{"compound": "zinc-blende InP", "system": "complex formed by Sn incorporated on the In sublattice and a P monovacancy (Sn(In)–V(P)), net charge +2 e", "method": "DFT-r2SCAN", "remark": "such values missed their lab check, which had only other elements; one k-point can split like atoms by about 0.3 eV", "initial-state P 2p binding-energy shift from the perfect crystal (mean over 3 atoms 3.2 Å from the defect's centre) [eV]": 0.54, "initial-state In 3d binding-energy shift from the perfect crystal (mean over 3 atoms 3.4 Å from the defect's centre) [eV]": 1.08, "initial-state P 2p binding-energy shift from the perfect crystal (mean over 2 atoms 4.3 Å from the defect's centre) [eV]": 0.59, "initial-state In 3d binding-energy shift from the perfect crystal (mean over 6 atoms 4.4 Å from the defect's centre) [eV]": 0.40, "initial-state P 2p binding-energy shift from the perfect crystal (mean over 3 atoms 5.1 Å from the defect's centre) [eV]": 0.63}
{"compound": "zinc-blende GaP", "space_group": "F-43m", "system": "S on P's site next to Zn on Ga's site, charge 0", "method": "DFT-r2SCAN", "remark": "such values missed their lab check, which had only other elements; one k-point can split like atoms by about 0.3 eV", "initial-state P 2p binding-energy shift from the perfect crystal (mean over 3 atoms 2.9 Å from the defect's centre) [eV]": -0.34, "initial-state Ga 2p binding-energy shift from the perfect crystal (mean over 3 atoms 3.0 Å from the defect's centre) [eV]": 0.47, "initial-state P 2p binding-energy shift from the perfect crystal (mean over 2 atoms 4.0 Å from the defect's centre) [eV]": 0.08, "initial-state Ga 2p binding-energy shift from the perfect crystal (mean over 3 atoms 4.8 Å from the defect's centre) [eV]": -0.11, "initial-state P 2p binding-energy shift from the perfect crystal (mean over 3 atoms 4.9 Å from the defect's centre) [eV]": 0.11}